{"formula": "amorphous oxide with a metal composition of In:Ga:Zn = 3:2:1", "case": "In atom (bonded to 5 O at 2.08 to 2.25 Å), quenched structure 7, no defects", "xc": "r2SCAN with semicore states", "remark": "such values missed their lab check, which had only other elements; a learned potential made the glass", "¹¹⁵In quadrupolar coupling constant C_Q [MHz]": 238}